r2SCAN gives BaSrSiO₄ in No. 14 a bulk modulus of 86 GPa. r2SCAN predicts that BaSc₃HfGeN₃ in No. 63 has a bulk modulus of 69 GPa. r2SCAN predicts that Ba₂Au₂Ge in No. 71 has a bulk modulus of 47 GPa. r2SCAN gives LiF in No. 194 a bulk modulus of 77 GPa. As measured, LiF (Fm-3m) has a bulk modulus of 65 GPa. r2SCAN predicts that La₂AlRhO₆ in No. 11 has a bulk modulus of 189 GPa. r2SCAN predicts that Ti₂BO in No. 63 has a bulk modulus of 216 GPa. r²SCAN+rVV10 predicts that KPaO3 in Pm-3m has a bulk modulus of 147 GPa. r2SCAN gives Zr₃Ta₂Ga₃C in No. 63 a bulk modulus of 146 GPa. r2SCAN predicts that BaCa₄Pt₂In in No. 140 has a bulk modulus of 38 GPa. r2SCAN predicts that HfMnSi in Pnma has a bulk modulus of 138 GPa. r²SCAN+rVV10 predicts that Cs₇SbTe₂ in No. 11 has a bulk modulus of 12 GPa. r2SCAN predicts that MnGa6 in P21/m has a bulk modulus of 60 GPa. r2SCAN gives SrCa₂AlO₄F in No. 140 a bulk modulus of 114 GPa. r2SCAN gives ordered Sr₀.₅Ca₀.₅UO₄ in No. 12 a bulk modulus of 150 GPa. r2SCAN predicts that Y₃SiC in No. 63 has a bulk modulus of 85 GPa. r²SCAN+U predicts that Co₂O₃ in No. 70 has a bulk modulus of 193 GPa. r2SCAN predicts that NiRuP in No. 189 has a bulk modulus of 245 GPa. r2SCAN gives Hf₃ReSi₃ in No. 63 a bulk modulus of 184 GPa. r²SCAN+D3 gives Nb2Sb3S4 in P21/m a bulk modulus of 55 GPa. r²SCAN+rVV10 gives CsCuSnSe3 in Cmcm a bulk modulus of 31 GPa. r2SCAN predicts that TiWN₂ in No. 62 has a bulk modulus of 347 GPa. r²SCAN+rVV10 predicts that Na₂HgCl₄ in No. 227 has a bulk modulus of 30 GPa. r2SCAN gives PtAl in No. 194 a bulk modulus of 160 GPa. r²SCAN+rVV10 predicts that ScHf6N8 in Fm-3m has a bulk modulus of 259 GPa.